crystal	space group	theory	formation energy per atom [eV/atom]
Cu4RuAl5	P4/mmm, tetragonal	SOGGA11	-0.30
LuRhH6	R-3m, rhombohedral	PET-OMat-S (machine-learned potential)	-0.36